{"formula": "Li3Nd2ErSe2S4", "sg": "P-3m1", "xc": "HSE06", "remark": "4f levels left out", "calculated energy band gap [eV]": 2.29}
{"formula": "MgO2", "sg": "Pa-3", "case": "compare: mixture", "xc": "PBE", "DFT-PBE atomic volume [Å^3/atom]": 9.78, "PBE formation energy [eV per atom]": -1.676, "observed": "formation enthalpy = -148.9 kcal/mol (298 K)"}
{"formula": "2H-WSe2", "sg": "P63/mmc", "xc": "r2SCAN+D4", "exfoliation energy [meV/Å^2]": 20.5}
{"formula": "cobalt gold chloride (CoAu3Cl6)", "sg": "C2/m", "xc": "r2SCAN+rVV10", "average volume per atom [Å^3/atom]": 21.1}